Compound	System	Theory	Remark	Ionization potential [eV]
Ge2O3	S substituting for O in a sheet, 1 in 18	GGA-PBEsol	doubtful	5.8